First-principles data

compound, case, functional, remark, mean initial-state O 1s binding-energy shift (relative to the same atoms without the defect) [eV]
amorphous In-Ga-Zn oxide (In:Ga:Zn = 1:3:6), "11 O atoms (those within 4 Å of the defect) at interstitial H (charge -1; as H on metal; nearest metals Zn at 1.7 Å, Zn at 1.7 Å, Ga at 2.9 Å, Zn at 3.1 Å and Ga at 3.4 Å)", r²SCAN, "not checked against measurements; a learned potential made the glass; usually not the lowest form at this charge; without the cell's charged background, about 0.2 eV higher per unit of positive charge", -0.06